First-principles data

At the DFT-PBE level, Sc2Ru3Ni3C2 (P-4m2) (+2% biaxial strain in the (001) plane) shows a DOS within ~0.2 eV of EF of 0.652 states/eV per atom, a total energy per atom referenced to zero strain of 11.38 meV/atom and an average in-plane stress (tensile positive) of 7.053 GPa.